When V migration by the vacancy mechanism in Zr [P63/mmc] (on Zr's site, paired with a vacancy of Zr) is calculated with RPBE on r²SCAN geometries (remark: not checked against measurements), the activation energy for migration within the (001) plane is 0.65 eV, the upper bound on the migration barrier for three-dimensional diffusion is 0.70 eV, the peak energy of the highest impurity–vacancy exchange step, measured from the most strongly bound impurity–vacancy pair is 0.65 eV and the solute–vacancy binding energy (positive = attractive) is 0.04 eV.